Calculations on SnGe4SiN8 [R3m] with GGA-PBEsol yield an elastic constant C13 of 89.48 GPa, an elastic constant C33 of 501.1 GPa, an elastic constant C44 of 126.8 GPa, a VRH Poisson's ratio of 0.236, an empirical Vickers hardness estimate of 22.20 GPa and a longitudinal sound speed in the polycrystalline material of 8.166 km/s. With PBE+D3, we obtain for HgPbSe2 [R3m, no. 160] an elastic constant C13 of 15.57 GPa, an elastic constant C33 of 27.77 GPa, an elastic constant C44 of 0.92 GPa and a VRH Poisson's ratio of 0.421. With GGA-PBEsol, we obtain for Na3K2I5 [I4/mmm, no. 139] an elastic constant C13 of 5.36 GPa, an elastic constant C33 of 33.65 GPa, an elastic constant C44 of 4.82 GPa, a VRH Poisson's ratio of 0.280, a longitudinal sound speed in the polycrystalline material of 2.628 km/s and a S-wave velocity of the polycrystalline material of 1.453 km/s. With GFN1-xTB (tight binding), we obtain for SnSi5C6 [P3m1, no. 156] an elastic constant C13 of 82.43 GPa, an elastic constant C33 of 425.5 GPa and an elastic constant C44 of 96.85 GPa. With GGA-PBEsol, we obtain for MgCd4Se5 [I-4m2, no. 119] an elastic constant C13 of 45.39 GPa, an elastic constant C33 of 61.36 GPa, an elastic constant C44 of 22.28 GPa, a VRH Poisson's ratio of 0.365, a longitudinal sound speed in the polycrystalline material of 3.714 km/s and a S-wave velocity of the polycrystalline material of 1.713 km/s. With GGA-PBEsol, we obtain for ScInGa2O6 [P-3m1] an elastic constant C13 of 138.9 GPa, an elastic constant C33 of 278.3 GPa, an elastic constant C44 of 99.04 GPa, a VRH Poisson's ratio of 0.315, a longitudinal sound speed in the polycrystalline material of 7.157 km/s and a S-wave velocity of the polycrystalline material of 3.723 km/s. With LDA, we obtain for NiAg [P-6m2] an elastic constant C13 of 114.3 GPa, an elastic constant C33 of 297.0 GPa, an elastic constant C44 of 45.16 GPa, a VRH Poisson's ratio of 0.352, a longitudinal sound speed in the polycrystalline material of 4.968 km/s and a S-wave velocity of the polycrystalline material of 2.375 km/s. Calculations on Al2InSb3 [P3m1, no. 156] with GGA-PBEsol yield an elastic constant C13 of 27.77 GPa, an elastic constant C33 of 94.64 GPa, an elastic constant C44 of 22.78 GPa, a VRH Poisson's ratio of 0.279, an empirical Vickers hardness estimate of 3.897 GPa and a longitudinal sound speed in the polycrystalline material of 4.205 km/s.